Simulation summary

Within DFT (r2SCAN), the Zr_{Ta} defect (next to 8 Co and 4 Ru) in Co3Ru3Ta2 [P-4m2] (1 out of 8) is found to have a mean density of states in a window of roughly ±0.4 eV centred on EF of 1.050 states/eV per atom.
Within DFT (LDA), the S_{N} defect (site 3 of 4) in Al3Ga3N4P2 [P3m1] (1 out of 12) is found to have a mean density of states in a window of roughly ±0.4 eV centred on EF of 0.131 states/eV per atom.
The Ta_{Sr}^{0} defect (site 1 of 2) in O9Sr3TaTi2 [P-3m1] (cell size N_atoms = 45) was studied in DFT (PBEsol), where its mean density of states in a window of roughly ±0.4 eV centred on EF equals 0.256 states/eV per atom.
BaIrGe [P4/nmm] was studied in hybrid DFT (HSE06), where its mean density of states in a window of roughly ±0.4 eV centred on EF equals 0.475 states/eV per atom.
Within DFT (r2SCAN), the Zn_{Fe} defect in B2FeMo2 [P4/mbm] (1 out of 6) is found to have a mean density of states in a window of roughly ±0.4 eV centred on EF of 0.450 states/eV per atom, a spin polarisation near the Fermi level of 8.80 %, a cell spin magnetic moment of 13.39 Bohr magnetons and a largest atomic spin magnetic moment of 2.524 Bohr magnetons.
A neutral Mn-on-Fe antisite in Mn2FeAl [F-43m] (32-atom cell) was studied in DFT (PBEsol) (remark: doubtful), where its mean density of states in a window of roughly ±0.4 eV centred on EF equals 1.013 states/eV per atom and its spin polarisation near the Fermi level equals 72.29 %.
Within hybrid DFT (HSE06), the W_{Ti} defect in cubic Al3Ti (x_W = 25%) is found to have a mean density of states in a window of roughly ±0.4 eV centred on EF of 0.486 states/eV per atom.
Within DFT (LDA), a neutral Sb vacancy in Au4InBiSb2 [I4/mmm] (32-atom cell) is found to have a mean density of states in a window of roughly ±0.4 eV centred on EF of 0.461 states/eV per atom.
SrSi2 [R-3m] was studied in r²SCAN+SOC, where its mean density of states in a window of roughly ±0.4 eV centred on EF equals 0.154 states/eV per atom.
Within DFT (r2SCAN), the V_{Cu}^{0} defect in Ca4CuIr [C2/c] (cell size N_atoms = 24) is found to have a mean density of states in a window of roughly ±0.4 eV centred on EF of 0.550 states/eV per atom.
Within rVV10, the Se_{i}^{0} defect in Pt2Se10Ta2Ti [P1] (cell size N_atoms = 30) is found to have a mean density of states in a window of roughly ±0.4 eV centred on EF of 0.355 states/eV per atom.
A neutral Si vacancy (next to 4 Hf, 4 Si and 1 Ti) in HfTiNbSi6 [Cm] (36-atom cell) was studied in DFT (r2SCAN), where its mean density of states in a window of roughly ±0.4 eV centred on EF equals 0.543 states/eV per atom.
Pt3SSe4Te [P3m1] was studied in r²SCAN+D3(BJ), where its mean density of states in a window of roughly ±0.4 eV centred on EF equals 0.228 states/eV per atom.
Ru substituting for Nb in Nb [Im-3m] (1 in 32) was studied in optPBE-vdW, where its mean density of states in a window of roughly ±0.4 eV centred on EF equals 1.362 states/eV per atom.
Within DFT (PBEsol), the B_{i}^{0} defect in Ti2W [I4/mmm] (cell size N_atoms = 27) is found to have a mean density of states in a window of roughly ±0.4 eV centred on EF of 1.340 states/eV per atom.
Within r²SCAN+SOC, CaPt2 [P6_3/mmc] is found to have a mean density of states in a window of roughly ±0.4 eV centred on EF of 0.537 states/eV per atom.